tetragonal Ru₂Al₃ (I4/mmm), antisite disorder, long-range order parameter S = 0.90, with 1 fully ordered and 0 fully disordered, static lattice, directionally averaged by PBEsol + Kubo-Greenwood (remark: not checked against measurements; run without spin, though such a defect may be magnetic) => residual electrical resistivity 202 uOhm cm
tetragonal pentamolybdenum trisilicide (I4/mcm), randomly placed Si vacancies, c = 6.2/100 per lattice site, or 17% relative to Si sites only, static ions, directional average by r²SCAN + Kubo-Greenwood on PBEsol geometries (remark: not checked against measurements; may be somewhat high, as the method gives the perfect crystal a resistivity too) => residual electrical resistivity 93.5 uOhm cm, specific residual resistivity of the defects ρ_0/c 15 μΩ cm per % of sites
AuAl (P21/m), randomly placed Al atoms on Au sites, 6.0 per 100 lattice sites, or 12% of the Au sites, atoms at rest, averaged over directions by r²SCAN + Kubo-Greenwood on PBEsol geometries (remark: not checked against measurements; the perfect host distorts too; a cell changed shape, which a film might not allow) => residual electrical resistivity 32.8 uOhm cm, specific residual resistivity of the defects ρ_0/c 5.5 μΩ cm per % of sites
Sc₂₀Al₈₀ (amorphous), simulated melt quench, clamped nuclei by PBEsol + Kubo-Greenwood (remark: the same calculation in r2SCAN missed its lab check on glasses; a learned potential made the glass) => residual electrical resistivity 91.5 uOhm cm
RuAl (Pm-3m), randomly placed Mo atoms on Al sites, 11.8 per 100 lattice sites, or 24% of the Al sites, atoms at rest, averaged over directions by LDA + Kubo-Greenwood on PBEsol geometries (remark: not checked against measurements) => residual electrical resistivity 134 uOhm cm, specific residual resistivity of the defects ρ_0/c 11 μΩ cm per % of sites
Ta₃₆Al₂₄N₄₀ (amorphous), simulated melt quench, clamped nuclei by PBEsol + Kubo-Greenwood (remark: the same calculation in r2SCAN missed its lab check on glasses; the true value may be far higher, owing to localization; a learned potential made the glass) => residual electrical resistivity 346 uOhm cm
amorphous Al3Ta, melt-quenched, atoms at rest by r²SCAN + Kubo-Greenwood on PBEsol geometries (remark: this method missed its lab check on glasses; a learned potential made the glass) => residual electrical resistivity 174 uOhm cm
orthorhombic titanium disilicide (Fddd), randomly placed Si atoms on Ti sites, c = 11.9/100 per lattice site, or 36% relative to Ti sites only, static ions, directional average by r²SCAN + Kubo-Greenwood on PBEsol geometries (remark: not checked against measurements; the lattice partly rebuilt itself on relaxing; a cell changed shape, which a film might not allow; not fully relaxed) => residual electrical resistivity 125 uOhm cm, specific residual resistivity of the defects ρ_0/c 10 μΩ cm per % of sites
NiSi (Pnma), randomly placed interstitial N atoms, 12.0 per 100 lattice sites, atoms at rest, averaged over directions by PBEsol + Kubo-Greenwood (remark: not checked against measurements; a cell changed shape, which a film might not allow) => residual electrical resistivity 190 uOhm cm, specific residual resistivity of the defects ρ_0/c 16 μΩ cm per % of sites
amorphous CaSi2, melt-quenched, atoms at rest by LDA + Kubo-Greenwood on PBEsol geometries (remark: the same calculation in r2SCAN missed its lab check on glasses; the true value may be far higher, owing to localization; such Si-rich glasses come out far too low; functionals differ widely on it; a learned potential made the glass) => residual electrical resistivity 645 uOhm cm
WSi2 (I4/mmm), randomly placed Si vacancies, 3.2 per 100 lattice sites, or 5% of the Si sites, atoms at rest, averaged over directions by r²SCAN + Kubo-Greenwood on PBEsol geometries (remark: not checked against measurements; the host has few or slow carriers, so it may be off severalfold) => residual electrical resistivity 103 uOhm cm, specific residual resistivity of the defects ρ_0/c 32 μΩ cm per % of sites
trigonal ditantalum nitride (P3̄m1), randomly placed H atoms on N sites, c = 12.1/100 per lattice site, or 36% relative to N sites only, static ions, directional average by PBEsol + Kubo-Greenwood (remark: not checked against measurements; a cell changed shape, which a film might not allow) => residual electrical resistivity 124 uOhm cm, specific residual resistivity of the defects ρ_0/c 10 μΩ cm per % of sites
MoSi2 (I4/mmm), randomly placed interstitial N atoms, 12.2 per 100 lattice sites, atoms at rest, averaged over directions by r²SCAN + Kubo-Greenwood on PBEsol geometries (remark: not checked against measurements; the true value may be far higher, owing to localization; the host has few or slow carriers, so it may be off severalfold; not fully relaxed) => residual electrical resistivity 679 uOhm cm, specific residual resistivity of the defects ρ_0/c 56 μΩ cm per % of sites
cubic tantalum carbide (Fm3̄m), randomly placed H atoms on C sites, c = 2.9/100 per lattice site, or 6% relative to C sites only, static ions, directional average by PBEsol + Kubo-Greenwood (remark: not checked against measurements) => residual electrical resistivity 32.8 uOhm cm, specific residual resistivity of the defects ρ_0/c 11 μΩ cm per % of sites
OsSi (Pm-3m), randomly placed Os atoms on Si sites, 6.1 per 100 lattice sites, or 12% of the Si sites, atoms at rest, averaged over directions by r²SCAN + Kubo-Greenwood on PBEsol geometries (remark: not checked against measurements; run without spin, though such a defect may be magnetic; spin-orbit coupling, which is left out, would probably raise it) => residual electrical resistivity 167 uOhm cm, specific residual resistivity of the defects ρ_0/c 27 μΩ cm per % of sites
CoSi2 (Fm-3m), randomly placed B atoms on Si sites, 5.8 per 100 lattice sites, or 9% of the Si sites, atoms at rest, averaged over directions by PBEsol + Kubo-Greenwood (remark: not checked against measurements; many defects may have changed form on relaxing) => residual electrical resistivity 134 uOhm cm, specific residual resistivity of the defects ρ_0/c 23 μΩ cm per % of sites